Computed values

CaPd5Si (P4/mmm)
functional: DFT (r2SCAN)
phonon-limited resistivity at 300 K along the best direction in r2SCAN: 7.74 μΩ cm

Li2Cu7Ga3 (I4/mmm)
functional: DFT (r2SCAN)
phonon-limited resistivity at 300 K along the best direction in r2SCAN: 6.43 μΩ cm